splitting of surface-bound Si2H6 into 2 surface-bound SiH3 fragments on molybdenum(321) with a pre-existing bromine coverage of 6.3 atoms per nm², lateral cell area: 1.11 nm²; harmonic transition-state theory on RPBE//rev-vdW-DF2 (remark: an adsorbed state may be short-lived; it may split as it lands; the barrier may be far too high, as the path may not begin at the reactant's lowest pose; the layer rearranges into a higher form than its reference, and a lower one may exist; only an estimate, as no saddle converged; the reactant is unbound in this method, so this means little); log10 of the forward rate constant in s⁻¹ (200 °C): 6.8; log10 of the forward rate constant in s⁻¹ (300 °C): 8.0; log10 of the forward rate constant in s⁻¹ (400 °C): 8.8
Rh(CH2CHCH2)* + O* → Rh(CH2CHCH)* + OH* step on the (100) surface of Rh; harmonic transition-state theory on RPBE//rev-vdW-DF2; log10 of the forward rate constant in s⁻¹ (200 °C, per site at unit coverages): 3.9; log10 of the forward rate constant in s⁻¹ (300 °C, per site at unit coverages): 5.3; log10 of the forward rate constant in s⁻¹ (400 °C, per site at unit coverages): 6.4; log10 of the backward rate constant in s⁻¹ (300 °C, per site at unit coverages): 3.9
the reaction CH3OH* → CH3* + OH* on Ru(0001) precovered with 2.5 acac per nm², 1.59 nm² cell, acac: acetylacetonate; harmonic transition-state theory on RPBE//rev-vdW-DF2 (remark: the barrier may be too high, as the path starts above the reactants' lowest state; the barrier may be too low, as DFT didn't follow the whole path; the reactant is unbound in this method, so this means little); log10 of the forward rate constant in s⁻¹ (200 °C): 3.9; log10 of the forward rate constant in s⁻¹ (300 °C): 5.7; log10 of the forward rate constant in s⁻¹ (400 °C): 7.0
IrCl(CO)3* → Ir(CO)3* + Cl* on Ir(111) precovered with 5.8 NH/nm², lateral cell area: 1.03 nm²; harmonic transition-state theory on RPBE//rev-vdW-DF2 (remark: a bond is so stretched that an adsorbate may be little more than its pieces; the layer rearranges into a higher form than its reference, and a lower one may exist; the saddle has no imaginary mode on a rigid slab; may be too fast, as any rise to the separated fragments isn't counted); log10 of the forward rate constant in s⁻¹ (200 °C): 8.8; log10 of the forward rate constant in s⁻¹ (300 °C): 9.5; log10 of the forward rate constant in s⁻¹ (400 °C): 10.0